DFT results

Within r²SCAN+U, NASICON-type MnTi4P6O24 (remark: the magnetic order is undecided) is found to have a total magnetic moment per atom of 0.14 μ_B/atom.

Ta2CN in P4/mmm was studied in r²SCAN, where its formation energy equals -0.84 eV per atom.

PtCaF6 in R-3 was studied in HSE, where its calculated energy gap equals 4.83 eV.

Ti2PbO6 in Pbcn was studied in HSEsol, where its calculated energy gap equals 3.53 eV.

In2Mg2S5 in P-3m1 was studied in HSE, where its calculated energy gap equals 2.16 eV.

Within r²SCAN, WC-type MoC is found to have a formation energy of -0.16 eV per atom. As measured, MoC (P-6m2) has a formation enthalpy of -8.4 kJ/mol (simple hexagonal, 298 K).

Within r²SCAN, from the elastic constants, TiSiO4 in Cmmm is found to have a polycrystalline P-wave velocity VP of 10.65 km s⁻¹, a polycrystalline shear wave velocity vs of 6.15 km s⁻¹ and a Debye temperature (TD) derived from the elastic tensor of 951 K.

a (101)-oriented AuSc3O surface in I4/mcm was studied in r²SCAN, where its E_vac − EF equals 4.06 eV.

Within r²SCAN with independent particles and HSE06's gap, at 589 nm, HP-Bi2O3 in P31c is found to have an optical birefringence at λ = 589 nm (provided ħω is below the direct bandgap) of 0.045 and a real part of the refractive index at 589 nm (provided the direct gap exceeds the photon energy) of 2.56.

ReSc2Si2 in P4/mbm was studied in r²SCAN, where its calculated energy gap equals 0.00 eV.

Within HSE, RaZn2O3 in Immm is found to have a calculated minimum direct band gap of 3.41 eV, a calculated band-gap energy (incl. SOC) of 2.90 eV, a density ρ of 8.11 g cm⁻³ and an energy relative to competing phases of 52 meV/atom.

Within r²SCAN's bands fitted to HSE06's (with spin-orbit coupling), ordered Ga0.875Al0.125Sb in F-43m is found to have an E_CBM − E_VBM of the bands used (HSE06+SOC) of 0.76 eV.